## ferroelectric LiNbO3, potassium substitutional on lithium
r2SCAN with HSE06 band edges results
remark: the carriers may be the host's own; a charge may not be stable; the host's gap is unsure; the carriers probably lie mostly on the host's atoms
(+4/0) CTL above the VBM: 1.19 eV
(+4/0) CTL below the CBM: 3.84 eV

## near-interfacial O_i defect in an a-HfO2/a-InGaZnO4 stack, 0.8 Å into the amorphous InGaZnO4 from interface 2, bonded to 1 Hf + 1 In + 1 O at charge +1, bonded to 1 Ga + 2 Hf at charge -2
DFT-HSE06 results
remark: one site in one model
net spin moment, q = +1: 1 μB
nearest-neighbour distance of the O atom (O–O), q = +1: 1.291 Å
net atomic charge on the O atom from IAO population analysis, charge state +1: -0.19 e
largest local magnetic moment by Hirshfeld analysis, on O, charge state +1: 0.46 μB

## perovskite-phase SrTiO3 with Pb occupying 6 of the Sr sites in 8 formula units, stress-free P4mm structure, one SQS configuration
r2SCAN+rVV10 results
remark: not checked against measurements
proportion of the valence band edge derived from oxygen states: 0.66
proportion of the valence band edge derived from lead states: 0.33
CBM Ti fraction: 0.97

## the gas-phase dissociative ionization e⁻ + As(NHMe)3 → As(NHMe)2⁺ + NHMe + 2 e⁻
r2SCAN-D4//ωB97X-D3(BJ) results
remark: not checked against measurements
thermodynamic threshold (T = 0 K): 8.38 eV

## a-InGaZnO (In:Ga:Zn = 1:3:6), O atom (neighbours Zn at 1.90 Å (which has 4 O), Zn at 1.92 Å (4 O), Zn at 1.96 Å (4 O), Zn at 2.34 Å (4 O); 2.35 Å from the defect) at an O vacancy (charge 0; the missing O was bonded to 1 Ga and 3 Zn; nearest metals Zn at 1.5 Å, Ga at 1.6 Å, Zn at 2.0 Å, Zn at 2.7 Å and Zn at 3.5 Å), broadening of 1 eV, energy axis shifted so the ZnO peak matches experiment
r2SCAN with a full core hole results
remark: such values missed their lab check; a learned potential made the glass
O K-edge onset energy (σ = 0.25 Mb): 531.54 eV
E_centroid (O K-edge XAS, 528–548 eV): 538.57 eV
O K-edge NEXAFS peak position (1st of 3): 533.5 eV
hν at the 2nd of 3 O K-edge absorption maxima: 536.9 eV
energy of the 3rd of 3 absorption maxima at the oxygen K edge: 545.1 eV

## clean (110) surface of tungsten, one impact of a neutral 25 eV O atom, 0 K slab, normal-incidence trajectory whose line lies 0.87 Å from one W at the top and 0.84 Å from another W 2.1 Å under the top
RPBE molecular dynamics results
remark: not checked against measurements; one trajectory, not a mean
E_kin(reflected O): 17.72 eV
fraction of incident energy retained by the reflected O: 70.9 %

## wurtzite GaN (P6_3mc), complex of a calcium substitutional on gallium and an iron substitutional on gallium, charge -1, spin 5/2, about Cs symmetry, nucleus: Ga with 4 N at 1.95 to 1.96 Å, 3.16 Å from the atom with the most spin
DD-PBE0 on HSE06 geometries results
remark: the isotropic part lacks core polarization
A_iso(⁶⁹Ga): 6.75 MHz
anisotropic part (A∥ − a_iso)/2 of the ⁶⁹Ga hyperfine interaction: 0.86 MHz

## Br-terminated Si(100)-(2×1) (one Br per dimer atom), one impact of a neutral 25 eV Kr atom, polar angle 0°, aim 0.1 Å from highest Si, trajectory clearing Br at 2.1 Å above the top by 0.77 Å and Si at the top by 0.10 Å, T_slab = 0 K, depth origin at the host's highest atom, positive downward
r2SCAN molecular dynamics results
remark: one trajectory, not a mean
change in potential energy ΔU at t = 1.3 fs: -0.02 eV
change in potential energy ΔU at t = 9.8 fs: 0.04 eV
change in potential energy ΔU at t = 18.4 fs: 0.69 eV
change in potential energy ΔU at t = 27.3 fs: 4.55 eV
change in potential energy ΔU at t = 38.4 fs: 11.62 eV
change in potential energy ΔU at t = 41.3 fs: 10.41 eV

## surface-fluorinated β-Ga2O3(010), 11.6 F nm⁻², ligand transfer F* + AlCl2(CH3) → Cl* + AlFCl(CH3), which hands Cl to a top Ga atom (originally bonded to 3 F and 2 O), A = 1.37 nm² per surface cell
ωB97M-V//r2SCAN+rVV10 results
remark: r2SCAN+rVV10 missed its lab check on barriers; a higher saddle may lie on the way; a lower path may exist; a more strongly bound state lies off this path; the surface is metastable, as it has a lower form
effective barrier including desorption, defined as the largest rise from any state to a later state: 1.92 eV

## 3C-SiC (F-43m), magnesium substitutional on silicon, 3C polytype, charge -1, spin 1/2, about C3v symmetry, nucleus: Mg with 4 C at 2.06 to 2.20 Å, part of the defect, 2.2 Å from the atom with the most spin
DD-PBE0 on HSE06 geometries results
²⁵Mg nuclear quadrupole coupling constant: 18.1 MHz
net spin within the atom's Voronoi cell: 0.050 electrons

## In-Ga-O in the amorphous phase (In:Ga at. ratio 1:5), O atom (bonded to 2 Ga at 1.77 to 1.79 Å), defect-free quenched configuration #4
LAK on r2SCAN geometries results
remark: such values missed their lab check; a learned potential made the glass
C_Q (e²qQ/h) of ¹⁷O: 4.80 MHz

## a C dangling bond (backed by three Si) near the interface of SiO2 on the polar faces of 4H-SiC (model 4), 0.7 Å into the 4H-SiC from interface 2, the C face, (000-1), of 4H-SiC against SiO2, total charge 0, reaction: C• + H2 → C-H + H
r2SCAN + transition-state theory with a kT/h prefactor results
remark: one path at one site in one model; the same calculation in HSE06 missed its lab check
log10 of the ZPE-corrected forward rate constant in s⁻¹ at 125 °C: 8.9
log10 of the ZPE-corrected forward rate constant in s⁻¹ at 400 °C: 10.8
log10 k_−1 (k_−1 in s⁻¹, reverse step, ZPE-corrected) at 125 °C: 10.8
log10 k_−1 (k_−1 in s⁻¹, reverse step, ZPE-corrected) at 400 °C: 11.9